When Sb4SeSTe4 in Pm, No. 6 is calculated with LDA, the energy of formation is -0.1 eV per atom.

We ran optB88-vdW on a sheet of CoSb2Te4 in R-3m (1 layer) (remark: doubtful: it includes the strain energy of another functional's geometry) and found that its energy of formation is 0.1 eV per atom.

We ran LDA on a sheet of MoPI in P63mc (4 layers) (remark: doubtful) and found that its work function is 5.4 eV.

We ran PBE on a (010) slab of SnGe4Se2Te3 in Cm, No. 8 (film 4.1 angstroms in thickness) and found that its ionization potential is 4.6 eV.

When N substituting for O (next to 1 Ti and 1 Zr) in Ba2ZrTiO6 in P4mm (8.33% N) is calculated with PBE, the net spin moment of the cell is 1 μB.

We ran r2SCAN+D3(BJ) on a neutral Cl vacancy (site 1 of 2) in a sheet of Zr4N4Cl3Br (36-atom cell) and found that its ionization potential is 4.6 eV.

When the lithium bismuth antimonide Li9BiSb2 in Immm, No. 71 is calculated with PET-OMAD-S+D3(BJ) (machine-learned potential), the bulk modulus is 37 GPa.

When a 2D sheet of VOCl is calculated with PBEsol, the density of states within about 0.4 eV of the Fermi level is 0.740 states/eV per atom, the spin polarisation near the Fermi level is 97.92 % and the largest spin moment on one atom is 1.849 μB.